{"formula": "RhAu2Zn5", "sg": "I4/mmm", "xc": "r2SCAN meta-GGA", "field gradient Vzz (Rh) [×10²¹ V/m²]": -1.65, "field gradient's asymmetry (Rh)": 0.00}
{"formula": "Cu1 Ni1 Zn5", "sg": "P4/mmm", "xc": "r2SCAN meta-GGA", "bulk modulus [GPa]": 111}
{"formula": "Ag8SeS2", "sg": "C2/m", "xc": "r2SCAN meta-GGA", "field gradient Vzz (Se) [×10²¹ V/m²]": -29.7, "field gradient's asymmetry (Se)": 0.12, "field gradient Vzz (S) [×10²¹ V/m²]": -7.01, "field gradient's asymmetry (S)": 0.26, "quadrupole coupling size (S) [MHz]": 11.8, "highest NQR line (S) [MHz]": 5.95}
{"formula": "As2 K6 O23 U5", "sg": "P21/c", "xc": "r2SCAN meta-GGA", "energy above hull [meV/atom]": 0.0, "cohesive energy [eV/atom]": 5.62, "density [g/cm³]": 5.34, "formation energy with spin-orbit coupling [eV/atom]": -2.768}
{"formula": "Cu4 S4 Sc1", "sg": "I-42m", "xc": "r2SCAN meta-GGA", "interband ε2 (3 eV)": 5.3, "interband ε2 (5 eV)": 3.8}
{"formula": "La3SiTe2", "sg": "Fddd", "xc": "HSE06 hybrid DFT", "calculated band gap with spin-orbit coupling [eV]": 0.00}
{"formula": "Nb2 V4 W5", "sg": "P-1", "xc": "r2SCAN meta-GGA", "states at the Fermi level per eV per atom of its element (Nb 4d)": 0.65, "states at the Fermi level per eV per atom of its element (V 3d)": 1.21, "states at the Fermi level per eV per atom of its element (W 5d)": 0.42}
{"formula": "Am1 Fe2 O9 Ra3", "sg": "P-3m1", "xc": "r2SCAN+U", "field gradient Vzz (Fe) [×10²¹ V/m²]": 1.69, "field gradient's asymmetry (Fe)": 0.00}